Calculated properties

According to transition-state theory on ωB97M-V//r²SCAN+rVV10, phenol adsorbed on OH-terminated amorphous SiO2 (4.1 OH nm⁻²) (1.45 nm² cell, gas at 10 Pa) (remark: not checked against measurements; one patch of a glass that a learned potential made; the reference surface relaxed to a lower form; the slab has a lower form) has a lg θeq for molecular adsorption at 250 °C, with no reactions considered of -3.6.